Simulation summary

crystal & symmetry & system & theory & average volume per atom [Å^3/atom] \\
\hline
Sb8S9 & R-3m & -2.4% uniaxial strain along [1-100] & r2SCAN+D3(BJ) & 25.0 \\
Nb6FeSb2 & #189 & - & HISS & 17.7 \\
HgCdSeTe & #25 & 67% unlike-species pairs, Pmm2 ordering & SOGGA & 31.1 \\
HfZr2S2Te3Se & #8 & 38% unlike-species pairs, Cm ordering & rVV10 & 27.7 \\